First-principles data

In the lab, VF5 (orthorhombic, Pnma) shows a formation enthalpy of -1481 kJ/mol, or -2.558 eV/atom. When VF5 (P-4) is calculated with r2SCAN+rVV10, the ΔH_f is -2.92 eV per atom.

When Ti2TaC2As2 (P-3m1) is calculated with DFT-r2SCAN, the magnetization M is 0.00 Bohr magnetons per atom.